First-principles data

- hydroxylated α-cristobalite SiO₂(101) (single silanols, 4.9 OH/nm²), band of the bend of OH bonded to Si (mixed with the Si-O stretch of OH bonded to Si; motion of the slab's own bonds; the lower in wavenumber of 2 such; one mode per cell) at the reacting site before the step O-SiMe3* + MoO2Cl2 → O-MoO2Cl* + SiMe3Cl (earlier: SiMe3(NMe2) binds at O-H and loses NMe2 as HNMe2), simulation cell of 1.6 nm²: rev-vdW-DF2 (remark: not checked against measurements) per-cell infrared absorption intensity for light polarized normal to the surface 0.5 km/mol
- AlN(10-10), with one NH2 on each top Al and one H on each top N, band of the bend of NH bonded to three Al (the highest in wavenumber of 3 such; one mode per cell) at the reacting site after the step N-H* + N-Hf(NH2)3* → (N)2Hf(NH2)2* + NH3 (earlier: HfCl4 binds at N-H and loses Cl as HCl, then NH3 replaces the grafted group's Cl with NH2, releasing HCl (three times)), 0.9 nm² cell: DFT (PBEsol) (remark: not checked against measurements; the product may have lower forms) per-cell infrared absorption intensity for light polarized normal to the surface 0.0 km/mol
- H-covered Si(110) surface, band of the bend of SiH bonded to Ge and two Si (2 modes per cell) at the reacting site before the step H* + H* → H2(g) (at two bonded surface atoms (Ge-H and Ge-H)), simulation cell of 1.3 nm²: DFT (PBEsol) (remark: not checked against measurements) per-cell infrared absorption intensity for light polarized normal to the surface 0.6 km/mol
- Ru(0001), with a quarter layer of O in hcp hollows (2×2), band of the Ru-O stretch of O bonded to four Ru (one mode per cell) at the reacting site after the step RuCp2 → Ru(C5H5)* + C5H5*, 1.0 nm² cell: r2SCAN+rVV10 (remark: not checked against measurements; the product may have lower forms) per-cell infrared absorption intensity for light polarized normal to the surface 0.0 km/mol
- amorphous HfO₂ surface model (OH coverage = 6.7 nm⁻²), band of the bend of OH bonded to two Hf (the highest in wavenumber of 3 such; one mode per cell) at the reacting site before the step O-H* + SiMe3(NMe2) → O-SiMe3* + HNMe2, simulation cell of 1.2 nm²: rev-vdW-DF2 (remark: not checked against measurements; one small patch, and a learned potential made the glass) per-cell infrared absorption intensity for light polarized normal to the surface 6.9 km/mol
- clean W(110) surface, band of the Mo-Cl stretch of Cl bonded to Mo and W (mixed with the Mo-Cl stretch of Cl bonded to Mo and two W; one mode per cell) at the reacting site before the step MoCl3* → MoCl2* + Cl* (earlier: MoCl5 dissociates at its bond to Cl, then the fragment gives Cl to the face), simulation cell of 1.1 nm²: DFT (PBEsol) (remark: not checked against measurements; one Cl had left the Mo atom beforehand, which the equation doesn't show) per-cell infrared absorption intensity for light polarized normal to the surface 0.2 km/mol
- β-Si₃N₄(0001) functionalized with NH₂ at 6.0/nm² and NH at 6.0/nm², band of the symmetric N-H stretch of weakly hydrogen-bonded NH2 bonded to Si (one mode per cell) at the reacting site after the step N-H* + N-Hf(NH2)3* → (N)2Hf(NH2)2* + NH3 (earlier: HfCl4 binds at N-H and loses Cl as HCl, then NH3 replaces the grafted group's Cl with NH2, releasing HCl (three times)), simulation cell of 1.5 nm²: r2SCAN+rVV10 (remark: not checked against measurements; the product may have lower forms) per-cell infrared absorption intensity for light polarized normal to the surface 1.5 km/mol
- hydroxylated α-Al₂O₃(0001) (15.3 bridging OH/nm²), band of the bend of OH bonded to two Al (the 2nd highest in wavenumber of 3 such; 2 modes per cell) at the reacting site before the step O-H* + Si(nPr)Cl3 → O-Si(nPr)Cl2* + HCl, simulation cell of 1.4 nm²: DFT (PBEsol) (remark: not checked against measurements; less sure, as it couples to atoms that were held; rough, from few k-points) total in-plane IR intensity per cell (both components added) 320 km/mol
- bare Ir(111), band of the antisymmetric Pt-C stretch of CH3 bonded to Pt (2 modes per cell) at the reacting site after the step Pt(MeCp)Me3 → C9H15Pt* + H* (Pt(MeCp)Me3 dissociates at a C-H bond of the ring's methyl), 1.0 nm² cell: r2SCAN+rVV10 (remark: not checked against measurements; the product may have lower forms) per-cell infrared absorption intensity for light polarized normal to the surface 3.0 km/mol
- otherwise Cl-covered Ge(001)-2×1, band of the umbrella of SiH3 bonded to Ge (one mode per cell) at the reacting site after the step SiH4(g) → SiH3* + H* (at the two atoms of one dimer (bare Ge and bare Ge)), 2.6 nm² cell: DFT (PBEsol) (remark: not checked against measurements; the product may have lower forms) per-cell infrared absorption intensity for light polarized normal to the surface 68 km/mol
- amorphous InGaZnO₄ surface model (OH coverage = 6.9 nm⁻²), band of the antisymmetric Si-H stretch of SiH2 bonded to two O (one mode per cell) at the reacting site after the step O-SiH2(NEt2)* + H2O → O-SiH2(OH)* + HNEt2 (earlier: SiH2(NEt2)2 binds at O-H and loses NEt2 as HNEt2), simulation cell of 1.2 nm²: DFT (PBEsol) (remark: not checked against measurements; one small patch, and a learned potential made the glass; the product may have lower forms) per-cell infrared absorption intensity for light polarized normal to the surface 59 km/mol
- diamond(111), with one H on each top C atom, band of the C-H stretch of CH3 bonded to N (3 modes per cell) at the reacting site after the step C-H* + Hf(NMe2)4 → C-Hf(NMe2)3* + HNMe2, 0.9 nm² cell: DFT (PBEsol) (remark: not checked against measurements; the product may have lower forms; rough, from few k-points) total in-plane IR intensity per cell (both components added) 24 km/mol
- adsorbate-free Si₀.₂₅Ge₀.₇₅(001)-2×1, band of the rock of BH2 bonded to Si (one mode per cell) at the reacting site after the step BH3(g) → BH2* + H* (at the two atoms of one dimer (bare Si and bare Si)), simulation cell of 2.5 nm²: r2SCAN+rVV10 (remark: not checked against measurements; the product may have lower forms) per-cell infrared absorption intensity for light polarized normal to the surface 0.0 km/mol